First-principles data

Q: What does PBEsol on rescaled r2SCAN geometries give for Bᵢ migration in Nb₄N₃ in I4/mmm (on the way B takes a site of N and pushes that atom out) (remark: not checked against measurements; a lower path may have been missed)?
A: The activation energy for migration in the (001) plane neglecting zero-point energy is 4.73 eV and the diffusion barrier in the (001) plane with r2SCAN zero-point correction is 4.69 eV.

Q: What does RPBE on rescaled r2SCAN geometries give for Cᵢ migration in Zr in P6₃/mmc (remark: the same calculation in r2SCAN missed its lab check on diffusivities)?
A: The activation energy for migration in the (001) plane neglecting zero-point energy is 2.15 eV and the diffusion barrier in the (001) plane with r2SCAN zero-point correction is 2.11 eV.

Task: estimate the r2SCAN result for Oᵢ migration in AlTi₂N in P6₃/mmc (remark: not checked against measurements).
Answer: activation energy for migration in the (001) plane neglecting zero-point energy 1.68 eV and zero-point-corrected activation energy for migration in the (001) plane 1.66 eV